Calculated properties

ordered IrIn0.2Al0.8 (No. 123), Tl substituting for In (TlIn), 1 out of 4 by DFT-PBEsol -> DOS within ~0.4 eV of EF 0.226 states/eV per atom
Cr5B2Ge (I4/mcm), neutral C interstitial, 32-atom cell by SCAN -> DOS within ~0.4 eV of EF 0.896 states/eV per atom
V6CrGe (No. 200), neutral vanadium vacancy defect (Va_{V}), cell size N_atoms = 32 by DFT-PBEsol -> DOS within ~0.4 eV of EF 1.039 states/eV per atom
CoPt2Ni3 (P3m1), (11-20) surface, 7.9 Å film by DFT-PBEsol -> vacuum work function 4.93 eV